Calculated properties

crystal, space group, functional, cell volume per atom [Å^3/atom]
Sn2GePb, Pm, DFT (LDA), 31.0